The N–Si complex (N(O)–Si(Zr)) in m-zirconia (lowest formation energy configuration for each q) was studied in HSE06 (remark: the supercell may bias an open shell's anisotropy; not checked against measurements), where its (+3/+2) charge transition level above the VBM at +1.5% hydrostatic volume change equals 2.152 eV, its ε(+3/+2) − E_VBM at -2% biaxial (001) strain equals 2.083 eV and its defect level E(+3/+2) − Ev, uniaxially stressed along [100] to -1% strain equals 2.169 eV.

a single S adatom on Hf(0001) was studied in RPBE (remark: the same calculation in r2SCAN+rVV10 missed its lab check on barriers; the program warned about an electronic state; the slab's magnetism may be an artefact), where its lowest hopping diffusion barrier equals 0.282 eV.

A surface Pt atom (bonded to H and 9 Pt; 0.2 Å above the adsorbate-free surface's top heavy atom) beside reacted HBr (split into Br (on Pt) and H (on Pt)) on uncovered (111) face of platinum (adsorbed at an areal density of 0.94/nm²) was studied in r2SCAN+rVV10 (remark: other products may be lower), where its Pt-H bond distance equals 1.54 Å, its shortest Pt-Pt bond distance equals 2.71 Å and its length of the longest platinum–platinum bond equals 2.89 Å.

Within RPBE on rescaled rev-vdW-DF2 geometries, inward F diffusion at Al-terminated θ-CuAl2(001) (5.5 F/nm² adlayer (4/cell), weakest-bound atom, subsurface ≤ 2.15 Å deep → 2.15–5 Å deep, most stable site of each range, rest on the surface) (remark: not checked against measurements; not the effective barrier, as the route passes a lower minimum that would trap the atom) is found to have an energy of the saddle point relative to the starting site, without zero-point energy of 1.48 eV.

The Zr–H complex (Zr(Al)–H(i)) in aluminum nitride (AlN) (charge +1, spin 1/2, about Cs symmetry, nucleus: H with 2 Al at 2.01 Å, 4 N at 2.04 to 2.29 Å and 1 Zr at 2.09 Å, part of the defect and with the most spin) was studied in HSE06 (remark: this charge is never the stable one), where its isotropic hyperfine constant a of the ¹H nucleus equals 1029 MHz, its T(¹H) (A∥ = A_iso + 2T) equals 3.89 MHz, its Voronoi spin population of the atom equals 0.504 electrons, its s contribution to the site's PAW-sphere spin magnetisation equals 0.270 electrons and its p contribution to the site's PAW-sphere spin magnetisation equals 0.003 electrons.

an interstitial B atom beneath the Mo(111) surface (1.9 B/nm², most stable site at depth ≤ 2.15 Å) was studied in rev-vdW-DF2 (remark: a host atom moved far off its site), where its ν_min(B) (lowest of 3 modes, fixed host) equals 236 1/cm, its wavenumber ν̃ of the second highest of three localised boron vibrations in a static lattice equals 239 1/cm and its frequency ν of the stiffest of the three localized B modes with the host held fixed equals 768 1/cm.

the cleavage of the Ta–O bond by H3PO4 in water for the TaO(OH)2-OTaO(OH)2 cluster model of Ta2O5 (no additional explicit H2O molecules, 1 mol/L etchant, path in which the incoming group first binds to the metal) was studied in ωB97M-V/SMD//B3LYP-D4 (remark: this method missed its lab check; includes the metal's uptake of water; the metal may hold too few waters; forms with a further bridge, which can be much lower, were left out), where its ΔGRC relative to isolated reactants (T = 25 °C) equals -12.0 kJ/mol, its G_rel of the 1st TS (forming Ta–O bond, 25 °C, zero at separated reactants) equals -10.7 kJ/mol, its Gibbs free energy of the first intermediate (bond intact, new non-water ligand on the metal) relative to the separated reactants at 25 °C equals -54.1 kJ/mol, its Gibbs free energy of TS2 (Ta–O bond formation) relative to the separated reactants at 25 °C equals -42.1 kJ/mol, its free energy of intermediate 2, with the bond unbroken and a new non-aqua ligand on the metal centre, relative to the isolated reactants at 25 °C equals -80.4 kJ/mol and its ΔG(separated reactants → Ta-O cleavage TS3) at 25 °C equals -15.6 kJ/mol.

In-on-Hf substitutional defect near the amorphous HfO2/amorphous InGa3Zn2O8 heterointerface (5.7 Å from interface 1 in a-HfO2, coordinated by 7 O) was studied in HSE06 (remark: one site in one model; shallow levels aren't counted), where its thermodynamically stable charge state with EF at the valence band maximum of amorphous InGa3Zn2O8 equals 1 e and its stable charge state at the CBM of amorphous InGa3Zn2O8 equals -1 e.

Within r2SCAN, the Ge–Zn complex (Ge(Ga)–Zn(Ga)) in gallium nitride (GaN) (lowest formation energy configuration for each q) (remark: not checked against measurements) is found to have a V_rel (q = 0) of 0.4 Å3, a dE_f/dε for biaxial strain in the (001) plane, tension positive, q = 0 of -8 meV/%, a dE_f/dε for uniaxial stress ∥ [100] (ε > 0 in tension, q = 0, min. over orientations) of -7 meV/% and a rate of change of the formation energy with uniaxial-stress tensile strain along [100], q = 0, highest value over orientations of -1 meV/%.

a T-phase (P4mm) PbZr0.5Ti0.5O3 (001) layer between two grounded Ni (001) contacts (16 cation planes thick, ending in (Zr,Ti)O2 below and PbO above, ordered alloy, fcc Ni strained to fit the film, single domain, at the bottom electrode) was studied in LDA on r2SCAN+rVV10 geometries (remark: the same calculation in r2SCAN+rVV10 missed its lab check; an interface reacted; carriers spilled into the film in r2SCAN+rVV10, so barriers and fields reflect a pinned band edge, not the interface; includes any change in the interface's bonding), where its electron barrier change ΔΦn upon polarization switching (away from the electrode minus toward it) equals 1.47 eV.

a single H adatom on bare CoSi2(111), ending in a Si-Co-Si trilayer was studied in r2SCAN+rVV10 (remark: not checked against measurements), where its adsorption energy referenced to the isolated gas-phase atom (negative if bound) equals -2.952 eV.

In diffusion via vacancies in hexagonal molybdenum phosphide (MoP) (space group P-6m2, hexagonal) (occupying the Mo lattice site, associated with a missing Mo atom) was studied in PBEsol on r2SCAN geometries (remark: not checked against measurements; a structure wasn't relaxed in its final electronic state), where its Eb(solute–vacancy), with Eb > 0 for attraction equals 0.37 eV.

An O atom (bonded to 1 Ga and 2 Zn at 1.84 to 1.94 Å) in amorphous Ga-Zn oxide (Ga:Zn = 1:5) (defect-free, quenched sample 3) was studied in LAK on r2SCAN geometries (remark: such values missed their lab check; a learned potential made the glass; the sign means little, as η is near 1), where its ¹⁷O QCC (C_Q) equals -4.10 MHz.

Si(OSiH3)(OH)F-OSiH3 + NH4⁺/F⁻ (aqueous Si–O cleavage, SiO2 cluster model) (associative route in 1 M pre-associated etchant with 3 extra explicit solvent waters) was studied in ωB97M-V/C-PCM//B3LYP-D4 (remark: this method missed its lab check; the change with temperature is unreliable), where its decadic logarithm of the Eyring–Polanyi rate per bond in s⁻¹ at 80 °C with the pre-formed etchant complex at 1 mol dm⁻³ equals 2.5.

The B–vacancy complex (B(Ge)–v(Ge)) in zinc-blende Si0.5Ge0.5 (space group F-43m, cubic) (ordered alloy, total magnetic moment 0 μB for q = -1 and 1 μB for q = -2, metastable configuration for q = -1) was studied in HSE06 (remark: the same atoms are lower as another defect; the spin is unsure; the pair isn't bound at some charges; such values missed their lab check), where its photoluminescence linewidth at 0 K for recombination of a conduction-band electron with the defect in charge state -1 equals 0.11 eV and its PL FWHM (0 K, hole capture, initial charge -2) equals 0.14 eV.

Within rev-vdW-DF2, the band of the bend of SiH bonded to three Si (10 modes per cell) at the reacting site before the step Si-H* + Hf(MeCp)2Me(OMe) → Si-Hf(MeCp)2(OMe)* + CH4 on 2×1-reconstructed (100) face of silicon with one hydrogen atom chemisorbed on every dimer atom (1.2 nm² per periodic cell) is found to have an intensity-weighted average harmonic wavenumber of 592 1/cm.